Within PBEsol, monoclinic Pt5Ge (C2/m) is found to have a compression modulus of 251 GPa.

A (001)-oriented surface of orthorhombic perovskite YInO3 (10.9 Å thick film) was studied in r2SCAN+D3(BJ), where its ionization potential (IP) equals 5.88 eV.

Within LDA, a (11-20)-oriented surface of trigonal AuCuSnBi (P3m1) (4.4 Å thick film) (remark: doubtful: it includes the strain energy of another functional's geometry) is found to have a γ_surf of 0.69 J m-2.

A neutral Ru-on-Rh antisite in RuRhPt6 (P4/mmm) (32-atom cell, from the pure elements) was studied in N12 (remark: doubtful: it includes the strain energy of another functional's geometry), where its E_f equals 0.37 eV.